Crystal	Space group	System	Functional	Remark	Result	measured
Ge₃Si	R3m, no. 160	arsenic substituting for germanium (next to 4 Ge), substituted fraction x = 1/21	WC	doubtful: it includes the strain energy of another functional's geometry	substitution energy 0.58 eV	-
PdNi	C2/m	(100) surface, 4.3 Å film	DFT-PBEsol	-	surface energy 1.84 J/m²	-
tungsten difluoride dioxide	Cmcm, no. 63	-	rev-vdW-DF2	-	lattice constant a 5.472 Å; lattice constant b 5.496 Å; lattice constant c 8.618 Å; density 6.506 g/cm³; mean distance to the nearest neighbour 1.822 Å; mean spacing of the layers 4.309 Å	-
K2NaGaP2	C2/c	neutral K interstitial, 24-atom cell	DFT-PBE	-	largest shift of a host atom 0.470 Å	-
cubic gallium phosphide	-	tellurium substituting for phosphorus, substituted fraction x = 1/16	DFT-PBEsol	-	substitution energy 1.53 eV	-
(100)-oriented TaWN₂ surface	Imm2, no. 44	film thickness 8.8 Å	DFT-PBE	-	work function 4.45 eV	-
(110)-oriented alpha-tungsten surface	-	film thickness 15.6 Å	SevenNet-0 (machine-learned potential)	-	surface energy 3.34 J/m²	W (Im-3m): mean surface energy = 2.9 J/m² (crystal-vapour)
wurtzite copper(I) chloride	-	-	DFT-PBEsol	-	lattice constant a 3.732 Å; lattice constant c 6.207 Å; density 4.390 g/cm³; mean distance to the nearest neighbour 2.284 Å; shortest distance between two atoms 2.284 Å	a = 3.91, c = 6.42 Å (high-temperature form, above 412 C); CuCl (nantokite, F-43m): density = 4.136 g/cm³ (synthetic)